First-principles data

[DFT (PBEsol)] Cs3BrI2 (C2/m): m_h* (harmonic average over directions) = 1.070 mₑ, Hill shear modulus = 7.93 GPa, modulus of elasticity (Hill average) = 19.90 GPa
[DFT (PBEsol)] ordered Sn0.5Si0.5O2 (Pc), under biaxial strain of +3% in the (001) plane: m_h* (harmonic average over directions) = 5.271 mₑ, elastic strain energy = 2.043 meV per atom, mean in-plane normal stress in the tension-positive convention = 0.879 GPa
[DFT (PBE)] Mg4Bi2O9 (P-3c1): m_h* (harmonic average over directions) = 2.630 mₑ
[DFT (PBE)] ordered YTa0.5Nb0.5O4 (C2), +1.5% strain applied along the [001] axis: m_h* (harmonic average over directions) = 1.760 mₑ
[DFT (PBE)] RbAlSiO4 (P63) (remark: doubtful): m_h* (harmonic average over directions) = 1.931 mₑ
[PW91] Re2AuAgO8 (I-4) (remark: doubtful): m_h* (harmonic average over directions) = 2.242 mₑ
[DFT (PBEsol)] ordered K0.5Li0.5Ta0.5Nb0.5S3 (R3): m_h* (harmonic average over directions) = 1.020 mₑ
[PBE+D3(BJ)] Sb2SSeTe (R3m), under biaxial strain of +1.5% in the (0001) plane: m_h* (harmonic average over directions) = 0.196 mₑ, elastic strain energy = 3.223 meV per atom, mean in-plane normal stress in the tension-positive convention = 1.279 GPa